Calculated properties

phonons alone in PBEsol, at 300 K gives ZrZnGa2 (P4/mmm, No. 123) an electronic mean free path ℓ at T = 300 K of 19.0 nm.
phonons alone in PBEsol, at 300 K gives ScCo2Si2 (I4/mmm, No. 139) an electronic mean free path ℓ at T = 300 K of 9.2 nm.
phonons alone in PBEsol, at 300 K gives PtCu (P4/mmm, No. 123) an electronic mean free path ℓ at T = 300 K of 13.6 nm.
phonons alone in PBEsol, at 300 K predicts that HfZrAu (I4mm) has an electronic mean free path ℓ at T = 300 K of 7.4 nm.
phonons alone in PBEsol, at 300 K predicts that Zr2Si2SbTe (P4mm) has an electronic mean free path ℓ at T = 300 K of 13.1 nm.
phonons alone in PBEsol, at 300 K gives Pt3CdIn2 (P6/mmm, No. 191) an electronic mean free path ℓ at T = 300 K of 15.7 nm.
phonons alone in PBEsol, at 300 K gives ScNbH4 (P4/mmm, No. 123) an electronic mean free path ℓ at T = 300 K of 9.1 nm.
phonons alone in PBEsol, at 300 K gives Ba2Cu2I (P-6m2) an electronic mean free path ℓ at T = 300 K of 4.5 nm.
phonons alone in r2SCAN, at 300 K predicts that ScTaTcIr (F-43m, No. 216) has an electronic mean free path ℓ at T = 300 K of 66.9 nm.
phonons alone in PBEsol, at 300 K gives SrMg4Zn (Cmcm, No. 63) an electronic mean free path ℓ at T = 300 K of 14.1 nm.
phonons alone in PBEsol, at 300 K predicts that Pd3HgPbS2 (R-3m, No. 166) has an electronic mean free path ℓ at T = 300 K of 10.6 nm.
phonons alone in PBEsol, at 300 K predicts that L21 ScCu2Al has an electronic mean free path ℓ at T = 300 K of 9.5 nm.
phonons alone in PBEsol, at 300 K gives TaMo2 (I4/mmm, No. 139) an electronic mean free path ℓ at T = 300 K of 23.6 nm.
phonons alone in PBEsol, at 300 K gives YRu2Ge2 (I4/mmm, No. 139) an electronic mean free path ℓ at T = 300 K of 6.5 nm.
phonons alone in PBEsol, at 300 K gives Mg2TiB6 (P6/mmm, No. 191) an electronic mean free path ℓ at T = 300 K of 16.6 nm.
phonons alone in PBEsol, at 300 K predicts that theta-CuGa2 has an electronic mean free path ℓ at T = 300 K of 14.1 nm.
phonons alone in PBEsol, at 300 K predicts that Y2NH2 (P-3m1, No. 164) has an electronic mean free path ℓ at T = 300 K of 7.5 nm.
phonons alone in PBEsol, at 300 K predicts that LaRuIrBe2 (I-4m2, No. 119) has an electronic mean free path ℓ at T = 300 K of 5.7 nm.
phonons alone in PBEsol, at 300 K predicts that ThCr2Si2-type SrCo2Si2 (I4/mmm, No. 139) has an electronic mean free path ℓ at T = 300 K of 10.9 nm.
phonons alone in PBEsol, at 300 K predicts that TiPd3 (I4/mmm) has an electronic mean free path ℓ at T = 300 K of 21.9 nm.
phonons alone in PBEsol, at 300 K gives LiPd (R-3m, No. 166) an electronic mean free path ℓ at T = 300 K of 31.7 nm.
phonons alone in PBEsol, at 300 K gives Sc3MgO (Pm-3m, No. 221) an electronic mean free path ℓ at T = 300 K of 9.3 nm.
phonons alone in PBEsol, at 300 K gives Li3PtH3 (P4/mmm, No. 123) an electronic mean free path ℓ at T = 300 K of 29.3 nm.
phonons alone in PBEsol, at 300 K gives CaGa2 (Imma, No. 74) an electronic mean free path ℓ at T = 300 K of 9.1 nm.
phonons alone in PBEsol, at 300 K gives La3ThAs4 (Pm-3m) an electronic mean free path ℓ at T = 300 K of 12.0 nm.
phonons alone in PBEsol, at 300 K predicts that LaCu2Al3 (P6/mmm, No. 191) has an electronic mean free path ℓ at T = 300 K of 10.4 nm.
phonons alone in r2SCAN, at 300 K gives Sr4Pt4SiP3 (R3, No. 146) an electronic mean free path ℓ at T = 300 K of 1.7 nm.
phonons alone in PBEsol, at 300 K predicts that beta1-PdZn has an electronic mean free path ℓ at T = 300 K of 32.4 nm.
phonons alone in r2SCAN, at 300 K predicts that B2 PdCu has an electronic mean free path ℓ at T = 300 K of 34.7 nm.
phonons alone in PBEsol, at 300 K gives Ca2RhH6 (Fm-3m, No. 225) an electronic mean free path ℓ at T = 300 K of 19.0 nm.
phonons alone in PBEsol, at 300 K predicts that ordered PtHg0.5Zn0.5 (P4/mmm, No. 123) has an electronic mean free path ℓ at T = 300 K of 29.3 nm.
phonons alone in PBEsol, at 300 K gives Pd4CuInSi (P4/mmm) an electronic mean free path ℓ at T = 300 K of 25.2 nm.